- tetragonal Pd-Zn-Ga-Sn compound Pd₄Zn₂GaSn [P4/mmm]: r2SCAN lattice parameter a 4.319 Å, lattice constant c 6.458 Å